Computed values

At the r2SCAN+rVV10 level, monoclinic Rb<sub>2</sub>CsAsBr<sub>6</sub> [P2<sub>1</sub>/c, no. 14] shows a nearest-neighbour bond length d(As–Br) of 2.65 angstrom, a nearest-neighbour bond length d(Rb–Br) of 3.34 angstrom and a nearest-neighbour bond length d(Cs–Br) of 3.47 angstrom.
According to r2SCAN meta-GGA, monoclinic ZnNbTi [C2/m, no. 12] has a smallest zinc–zinc separation d<sub>min</sub> of 2.73 angstrom, a smallest niobium–niobium separation d<sub>min</sub> of 2.74 angstrom and a smallest titanium–titanium separation d<sub>min</sub> of 2.74 angstrom.
According to r2SCAN meta-GGA, LiAgZn2F6 [C2/c] has a nearest-neighbour bond length d(Li–F) of 1.84 angstrom, a nearest-neighbour bond length d(Zn–F) of 1.88 angstrom and a nearest-neighbour bond length d(Ag–F) of 2.44 angstrom.
At the r2SCAN meta-GGA level, tetragonal GaAuMg<sub>2</sub>La [I4mm, no. 107] shows a nearest-neighbour bond length d(Au–Ga) of 2.56 angstrom, a nearest-neighbour bond length d(Mg–Au) of 2.74 angstrom and a nearest-neighbour bond length d(La–Ga) of 3.33 angstrom.
According to r2SCAN meta-GGA, tetragonal Rh<sub>3</sub>PdSr<sub>8</sub>O<sub>16</sub> [I-4, no. 82] has a nearest-neighbour bond length d(Rh–O) of 1.97 angstrom, a nearest-neighbour bond length d(Pd–O) of 1.99 angstrom and a nearest-neighbour bond length d(Sr–O) of 2.44 angstrom.
At the r2SCAN meta-GGA level, cubic Rh<sub>7</sub>Co [Fm-3m, no. 225] shows a nearest-neighbour bond length d(Co–Rh) of 2.67 angstrom and a smallest rhodium–rhodium separation d<sub>min</sub> of 2.67 angstrom.
At the r2SCAN+rVV10 level, RhPoAt [C2/m] shows a nearest-neighbour bond length d(Rh–Po) of 2.68 angstrom and a nearest-neighbour bond length d(Rh–At) of 2.86 angstrom.
According to r2SCAN meta-GGA, monoclinic GaZnPdMg<sub>2</sub> [P2<sub>1</sub>/m, no. 11] has a nearest-neighbour bond length d(Pd–Ga) of 2.54 angstrom, a nearest-neighbour bond length d(Zn–Ga) of 2.60 angstrom, a nearest-neighbour bond length d(Mg–Zn) of 2.69 angstrom and a nearest-neighbour bond length d(Mg–Ga) of 2.80 angstrom.